DFT results

According to LAK on r2SCAN geometries, an O atom (bonded to 3 In and 1 Ga; 3.44 Å from the defect) at an O vacancy holding one H (charge +1; as H on metal; the missing O was bonded to 1 In, 1 Ga and 1 Zn; nearest metals Zn at 2.0 Å, Ga at 2.0 Å, In at 2.5 Å, Ga at 2.7 Å and Ga at 3.1 Å) in amorphous InGaZnO₄ (remark: such values missed their lab check; a learned potential made the glass; the sign means little, as η is near 1) has a ¹⁷O C_Q of -2.17 MHz.